- Mo3RuCN3 (Pm): DFT-HSE06 DOS within ~0.2 eV of E_F 0.195 states/eV per atom
- Ru4GeSi (P4/mmm): HISS DOS within ~0.2 eV of E_F 0.802 states/eV per atom
- tetragonal MgY2Cu (P4/mmm): DFT (LDA) DOS within ~0.2 eV of E_F 1.077 states/eV per atom, mean carrier speed at the Fermi energy 2.688 10⁵ m/s
- cubic ScNiCoIn (F-43m): GAM DOS within ~0.2 eV of E_F 0.498 states/eV per atom, mean carrier speed at the Fermi energy 4.063 10⁵ m/s, spin polarisation near the Fermi level 14.61 %, Voigt–Reuss–Hill shear modulus 72.87 GPa, Young's modulus (Voigt–Reuss–Hill average) 176.7 GPa, single-crystal elastic constant C11 171.8 GPa
- rhombohedral Nb4N3 (R-3m): r²SCAN+SOC DOS within ~0.2 eV of E_F 0.437 states/eV per atom
- tetragonal CsC2 (I4/mmm): MS-PBEl DOS within ~0.2 eV of E_F 1.375 states/eV per atom, mean carrier speed at the Fermi energy 1.509 10⁵ m/s
- orthorhombic MoWAl4 (Cmmm): DFT (LDA) DOS within ~0.2 eV of E_F 0.864 states/eV per atom
- orthorhombic MnIrRhSn (Pmmm): DFT-r2SCAN (remark: not the ground state) DOS within ~0.2 eV of E_F 0.335 states/eV per atom, mean carrier speed at the Fermi energy 4.109 10⁵ m/s, spin polarisation near the Fermi level 20.81 %, maximum atom-resolved spin moment 4.143 Bohr magnetons
- HfTiSn2 (P4/mmm): DFT-r2SCAN DOS within ~0.2 eV of E_F 0.494 states/eV per atom, mean carrier speed at the Fermi energy 4.792 10⁵ m/s, ħω_p (directional average) 4.707 eV, basal-plane Drude plasma energy ħω_p 4.961 eV, bulk resistivity × MFP, directional mean 14.43 10⁻¹⁶ Ω m², basal-plane ρλ 13.69 10⁻¹⁶ Ω m²
- 1T-ZrTe2 (P-3m1), +3% uniaxial strain along [11-20]: HSEsol DOS within ~0.2 eV of E_F 0.123 states/eV per atom
- tetragonal BaPt2Al2 (I4/mmm): DFT-PBEsol DOS within ~0.2 eV of E_F 0.484 states/eV per atom, ħω_p (directional average) 5.187 eV, basal-plane Drude plasma energy ħω_p 5.725 eV, free-carrier plasma energy in the c direction 3.895 eV, bulk resistivity × MFP, directional mean 12.57 10⁻¹⁶ Ω m², basal-plane ρλ 10.40 10⁻¹⁶ Ω m²
- tetragonal La2PtCuN (P4/mmm): DFT-PBEsol DOS within ~0.2 eV of E_F 0.613 states/eV per atom
- trigonal RuCo2Ag (P3m1), at 9 GPa: DFT-r2SCAN DOS within ~0.2 eV of E_F 0.738 states/eV per atom, mean carrier speed at the Fermi energy 3.667 10⁵ m/s, spin polarisation near the Fermi level -24.09 %, maximum atom-resolved spin moment 1.952 Bohr magnetons
- orthorhombic ScTa5 (Cmmm): DFT-PBEsol DOS within ~0.2 eV of E_F 1.463 states/eV per atom, Voigt–Reuss–Hill shear modulus 52.58 GPa, Young's modulus (Voigt–Reuss–Hill average) 142.5 GPa, Poisson's ratio from the Hill-averaged bulk and shear moduli 0.355, longitudinal sound velocity v_l (polycrystalline) 4.026 km/s, transverse acoustic velocity v_T in polycrystalline form 1.909 km/s
- tetragonal Zr3FeZn2 (P4/mmm): PBEsol+SOC DOS within ~0.2 eV of E_F 0.612 states/eV per atom, maximum atom-resolved spin moment 1.049 Bohr magnetons, largest magnitude of the atomic orbital moment μ_L 0.031 Bohr magnetons
- La2Rh (R-3m): vdW-DF-C09 DOS within ~0.2 eV of E_F 0.993 states/eV per atom, mean carrier speed at the Fermi energy 4.043 10⁵ m/s